Calculated properties

Q: What does harmonic transition-state theory on RPBE//rev-vdW-DF2 give for the reaction Ru(CH2CHCH2)2(cod)* + O* → Ru(CH2CHCH2)(CH2CHCH)(cod)* + OH* on Ru(0001) (cod: 1,5-cyclooctadiene) (remark: a lower path, on which other bonds change too, may exist)?
A: The log10 of the forward reaction rate per site in s⁻¹ at unit coverages and 200 °C is 1.5, the log10 of the forward reaction rate per site in s⁻¹ at unit coverages and 300 °C is 3.6, the log10 of the forward reaction rate per site in s⁻¹ at unit coverages and 400 °C is 5.1 and the log10 of the site-normalized backward rate constant in s⁻¹ at unit coverages, 300 °C is -3.6.

Task: estimate the transition-state theory on ωB97M(2)//PBE0-D3(BJ) result for the gas-phase reaction GaH2(iPr) → GaH + C3H8 (remark: not checked against measurements).
Answer: log10 k∞ (s⁻¹) at 200 °C -12.7, log10 k∞ (s⁻¹) at 300 °C -8.2 and log10 k∞ (s⁻¹) at 400 °C -5.0

Q: What does RPBE//rev-vdW-DF2 give for N2 on Co/Si-terminated CoSi(100) (remark: the same calculation in rev-vdW-DF2 missed its lab check on binding energies)?
A: The G_ads (harmonic), 10 Pa, 200 °C is 0.52 eV, the G_ads (harmonic), 10 Pa, 300 °C is 0.74 eV and the G_ads (harmonic), 10 Pa, 400 °C is 0.96 eV.

Task: estimate the HISS result for a N-on-Al antisite defect (NAl) in w-AlN (spin-polarized, total moment 1 μB at charge state +1 and 0 μB at charge state 0) (remark: such values missed their lab check).
Answer: emission linewidth at 0 K for electron capture by the +1 charge state 0.41 eV and full width at half maximum of the emission band at 0 K for hole capture at charge 0 0.78 eV

Task: estimate the r2SCAN result for an O atom (bonded to 1 In, 1 Ga and 2 Zn; 3.93 Å from the defect) at an O vacancy holding one H (charge -1; as H on metal; the missing O was bonded to 3 In and 1 Zn; nearest metals In at 2.1 Å, Zn at 2.3 Å, In at 2.5 Å, In at 2.8 Å and Ga at 3.0 Å) in a-InGaZnO4 (remark: not checked against measurements; a learned potential made the glass; it may ionize in a larger cell; metals trap two of the electrons, and in HSE06 such forms are almost never as stable as charge +1; includes a lasting rearrangement of the glass; without the cell's charged background, about 0.2 eV higher per unit of positive charge; with the core hole its sign may differ).
Answer: initial-state O 1s core-level shift (CLS) from the mean O binding energy in the defect-free film 0.58 eV and O 1s binding energy shift in the initial-state approximation, relative to the same atom without the defect -0.01 eV

Task: estimate the ωB97M-V/SMD//B3LYP-D4 result for the cleavage by aqueous HF of the Nb–N bond in a NbO(OH)2-NHNbO(OH)2 cluster modeling the oxidized surface of niobium nitride (1 M etchant, 3 more waters treated explicitly, bond from the metal to the incoming group forms first) (remark: this method missed its lab check; includes the metal's uptake of water; the metal may hold too few waters; forms with a further bridge, which can be much lower, were left out).
Answer: relative electronic energy of the pre-reactive complex (separated reactants set to zero) -121.6 kJ/mol, electronic energy of the intermediate (bond intact, new non-water ligand on the metal) relative to separated reactants -183.8 kJ/mol, ΔE(TS2, Nb–N cleavage + H transfer) vs. separated reactants -132.8 kJ/mol and ΔE_elec of the product complex vs. separated reactants -211.5 kJ/mol

Q: What does ωB97M-V/SMD//B3LYP-D4 with no outer waters give for aqueous [CoF6]³⁻ (octahedral, singlet) (remark: a species may have a lower form)?
A: The Co–F Wiberg bond index is 0.35.

Q: What does r2SCAN+rVV10 give for the etch step (*N)2(*NH)SiF + HF(g) + H2O(g) → (*N)(*NH)SiF2 + *NH + H2O(g) (HF breaking the Si-N back bond (to *N), with H2O as the proton's relay) on a-Si3N4 surface at coverages of 4.3 nm⁻² for NH2 and 4.3 nm⁻² for NH (attack on the 1.78 Å bond of the Si with pre-reaction bonds to F (1.61 Å) and N (1.70, 1.78, 1.82 Å), in a cell of 1.16 nm²) (remark: its edge-sharing tetrahedra may be unusually reactive; one patch of a glass that a learned potential made; one site of one small amorphous model; the surface is metastable, as it has a lower form)?
A: The ZPE contribution to the overall reaction energy (reactants and products both separated) is 0.15 eV.